Formula  Symmetry  System  Theory  Result
Sc2BC2  I4/mmm  -  LDA  near-Fermi-level density of states (DOS, window half-width ≈ 0.2 eV) 0.385 states/eV per atom
TaSi₅C₆  P3m1, trigonal  neutral Si monovacancy (site 2 of 5), 48-atom simulation cell  GGA-PBE  near-Fermi-level density of states (DOS, window half-width ≈ 0.4 eV) 0.206 states/eV per atom